First-principles data

K2Mg3SiP4 [No. 21]
functional: r2SCAN+rVV10
energy of formation: -0.7 eV/atom

HfTeO5 [No. 9]
functional: r2SCAN+rVV10
net moment: 0.0 μB/atom

RbK2ScV2O8 [No. 164]
functional: r2SCAN+rVV10
density: 3.41 g/cm³
energy above competing phases: -14 meV/atom
cohesive energy: 5.64 eV/atom

FeB-type YPt [No. 62], (100) surface
functional: RPA, on RPBE's structures
adsorption energy of H in the RPA: -0.29 eV

SrAu2O4 [I41/a]
functional: r2SCAN meta-GGA
density: 9.22 g/cm³
energy above competing phases: -220 meV/atom
cohesive energy: 4.10 eV/atom

LiSn2VO6 [No. 14]
functional: r2SCAN+U
volume: 12 Å³/atom

HfNi6Si4 [No. 166], (0001) surface, spin-restricted
functional: GGA-PBEsol
work function: 5.2 eV

N3S3F3 [R-3], (3-2-12) surface
functional: r2SCAN+rVV10
surface energy: 0.1 J/m2

NiCd [No. 123], (101) surface, sites: 2
functional: RPA, on RPBE's structures
adsorption energy of CO in the RPA: -1.31 eV

Sc3Ti2N4 [No. 12]
functional: r2SCAN meta-GGA
energy of formation: -1.9 eV/atom

CaMg15B144N16 [No. 160]
functional: r2SCAN meta-GGA
density: 2.61 g/cm³
energy above competing phases: 0 meV/atom
cohesive energy: 6.10 eV/atom

Nd5Sb3 [No. 193]
functional: r2SCAN meta-GGA
remark: 4f moments left out; the magnetic order is undecided
net moment: 0.1 μB/atom

V2Co [P42/mnm]
functional: r2SCAN meta-GGA
net moment: 0.0 μB/atom

Sc3ZrN3 [No. 217], S_{i}
functional: r2SCAN meta-GGA
change of the cell's net moment with one S atom added: 0.00 μB

CdAl2 [No. 164]
functional: r2SCAN meta-GGA
bulk modulus: 75 GPa

BaC2O2N2 [R-3c]
functional: derived from HSE06, and from the study of self-trapping (r2SCAN+rVV10, with the carrier's self-interaction removed), with any spin-orbit correction
calculated band gap, with any spin-orbit shift, less the depth of the self-trapped hole's level: 3.88 eV

Cu2C3S3 [No. 2], neutral V_{Cu}
functional: r2SCAN meta-GGA
change of the net moment by a vacancy: 0.00 μB

C2SO4F4 [No. 14]
functional: r2SCAN+rVV10
density: 2.32 g/cm³
energy above competing phases: 191 meV/atom
cohesive energy: 4.48 eV/atom

BaCu2Ga [No. 166], (10-17) surface
functional: r2SCAN+rVV10
work function: 2.8 eV

rock-salt LuS [Fm-3m]
functional: r2SCAN meta-GGA
bulk modulus: 111 GPa

Ga2GeO5 [No. 63], temperature: 300, carriers: electrons, doping: 19
functional: r2SCAN's bands with HSE06's correction to the gap (with spin-orbit coupling)
calculated band gap with spin-orbit coupling: 4.57 eV

ordered BeHg0.125Cd0.875Si2As4 [No. 82], (100) surface
functional: r2SCAN meta-GGA
surface energy: 0.7 J/m2

ScMn2 [Cmcm], (010) surface
functional: r2SCAN meta-GGA
surface energy: 1.7 J/m2

BiScSe3 [P21/m]
functional: r2SCAN+rVV10
shear modulus: 20 GPa
Young's modulus: 50 GPa

SmThCN [No. 160]
functional: r2SCAN meta-GGA
density: 9.46 g/cm³
energy above competing phases: 44 meV/atom
states at Fermi level: 0.07 per eV per atom

CaRu2Al2B [No. 123]
functional: r2SCAN meta-GGA
density: 5.26 g/cm³
energy above competing phases: 38 meV/atom
cohesive energy: 5.22 eV/atom
states at Fermi level: 0.36 per eV per atom

TiGe [No. 62]
functional: r2SCAN meta-GGA
density: 6.28 g/cm³
energy above competing phases: 35 meV/atom
cohesive energy: 4.91 eV/atom
states at Fermi level: 0.22 per eV per atom
expt.: TiGe (orthorhombic, Pmm2): density 5.86 g/cm³

Sc2Ni2Sn [No. 127]
functional: GGA-PBEsol
net moment: 0.0 μB/atom

Sb3O4F [No. 13]
functional: r2SCAN+rVV10
net moment: 0.0 μB/atom

LiGeSbSe3 [No. 156]
functional: r2SCAN+rVV10
remark: no self-trapped carrier was found
hole self-trapping energy: 0.00 eV

Zn15RhO16 [No. 8]
functional: r2SCANh
volume: 12 Å³/atom

ZnBeSe2 [Pna21]
functional: r2SCAN+rVV10
calculated band gap: 3.1 eV